crystal	system	theory	remark	result
SiH₃Cl(a) → SiH₃(a) + Cl(a) on Si-terminated TaSi₂(101̄2) predosed to a coverage of 6.5 I atoms/nm²	lateral cell area: 1.53 nm²	rev-vdW-DF2	this method missed its lab check on clean surfaces' barriers; the surface itself rearranges; an adsorbed state may be short-lived; the barrier may be far too high, as the path may not begin at the reactant's lowest pose; the search may have missed a lower arrangement of the layer	activation barrier from the adsorbed reactant 1.74 eV
the reaction BH3* → BH2* + H* on Ru(10-15) precovered with 1.8 acac per nm²	1.69 nm² cell, acac: acetylacetonate	RPBE//rev-vdW-DF2	the barrier may be too high, as the path starts above the reactants' lowest state	activation barrier from the adsorbed reactant 0.49 eV; reverse activation barrier from the separately adsorbed products 0.91 eV
the reaction HCOOH* → COOH* + H* on Rh(111) precovered with 1.9 acac per nm²	1.57 nm² cell, acac: acetylacetonate	optB88-vdW//rev-vdW-DF2	the same calculation in rev-vdW-DF2 missed its lab check on clean surfaces' barriers	activation barrier from the adsorbed reactant 0.49 eV; reverse activation barrier from the separately adsorbed products 1.18 eV
reaction MoCp(CO)2(NO)* → Mo(cyclo[CCHCHCHCH])(CO)2(NO)* + H* on Mo(110) precovered with 11.4 O per nm²	lateral cell area: 1.75 nm²	r²SCAN+rVV10//rev-vdW-DF2	the same calculation in rev-vdW-DF2 missed its lab check on clean surfaces' barriers; the layer rearranges into a higher form than its reference, and a lower one may exist; the layer has a lower arrangement that the search missed	activation barrier from the adsorbed reactant 1.47 eV